Computed values

DFT-PBEsol gives LaIn3 (Pm-3m) a volume of 26.0 Å³/atom. PBE+D3(BJ) gives In2GaP3 (P3m1) a volume of 23.8 Å³/atom.